DFT results

Task: estimate the HSE result for Zr2CaBaO6 in Imm2, no. 44.
Answer: calculated VBM–CBM gap 5.25 eV

Task: estimate the r2SCAN+D4 result for Bi3SbTe6 in Cm, no. 8.
Answer: calculated VBM–CBM gap 0.64 eV